Calculated properties

[GGA-PBEsol] ordered Ga0.75Al0.25As in #6, +1% (001) biaxial strain: unit-cell parameter a = 7.009 angstrom, lattice constant b = 4.055 angstrom, unit cell dimension c = 13.15 angstrom, density = 4.761 g cm⁻³, mean nearest-neighbour (NN) spacing = 2.473 angstrom, shortest center-to-vertex distance in the Ga coordination polyhedron = 2.473 angstrom
[GGA-PBEsol] SnS2 in #227, -1.6% axial strain in the [111] direction: unit-cell parameter a = 10.32 angstrom, density = 4.420 g cm⁻³, mean nearest-neighbour (NN) spacing = 2.565 angstrom, shortest center-to-vertex distance in the Sn coordination polyhedron = 2.561 angstrom, longest Sn–neighbour distance in the first coordination sphere = 2.576 angstrom, average lateral strain = 0.294 % [experiment: unstrained SnS2 (hexagonal, P-3m1): density 4.5 g/cm³]
[PBE+D3(BJ)] AlB7P8 in #187, P = 1.5 GPa: unit-cell parameter a = 6.571 angstrom, unit cell dimension c = 6.583 angstrom, density = 2.364 g cm⁻³, mean nearest-neighbour (NN) spacing = 1.876 angstrom, shortest center-to-vertex distance in the B coordination polyhedron = 1.811 angstrom, longest B–neighbour distance in the first coordination sphere = 1.898 angstrom
[GGA-PBEsol] Tl2Ba2CuO6 in #139, -0.5% axial strain in the [001] direction: unit-cell parameter a = 3.838 angstrom, unit cell dimension c = 23.35 angstrom, density = 8.140 g cm⁻³, mean nearest-neighbour (NN) spacing = 2.116 angstrom, shortest center-to-vertex distance in the Cu coordination polyhedron = 1.919 angstrom, longest Cu–neighbour distance in the first coordination sphere = 1.919 angstrom [experiment: unstrained Tl2Ba2CuO6 (I4/mmm): a = 3.859, c = 23.127 Å, density 8.06 g/cm³]
[GGA-PBEsol] cubic perovskite LaNiO3, P = 3 GPa: unit-cell parameter a = 3.767 angstrom, density = 7.631 g cm⁻³, mean nearest-neighbour (NN) spacing = 2.039 angstrom, average nearest-neighbor distance at the 6-coordinate Ni site = 1.883 angstrom [experiment: LaNiO3 (rhombohedral, R-3c) at ambient pressure: density 7.219 g/cm³]
[GGA-PBE] Mg2Zn2S3Se in #38: unit-cell parameter a = 3.977 angstrom, lattice constant b = 7.990 angstrom, unit cell dimension c = 11.31 angstrom, density = 3.275 g cm⁻³, mean nearest-neighbour (NN) spacing = 2.413 angstrom, shortest center-to-vertex distance in the S coordination polyhedron = 2.380 angstrom
[GGA-PBEsol] HfTa2Nb2N5 in #107: unit-cell parameter a = 3.097 angstrom, unit cell dimension c = 22.32 angstrom, density = 12.35 g cm⁻³, mean nearest-neighbour (NN) spacing = 2.180 angstrom, shortest center-to-vertex distance in the Nb coordination polyhedron = 2.195 angstrom, longest Nb–neighbour distance in the first coordination sphere = 2.373 angstrom
[GGA-PBEsol] CdZnW2O8 in #3, -1.5% (010) biaxial strain: unit-cell parameter a = 4.765 angstrom, lattice constant b = 5.953 angstrom, unit cell dimension c = 4.929 angstrom, density = 7.998 g cm⁻³, mean nearest-neighbour (NN) spacing = 1.889 angstrom, shortest center-to-vertex distance in the Zn coordination polyhedron = 2.034 angstrom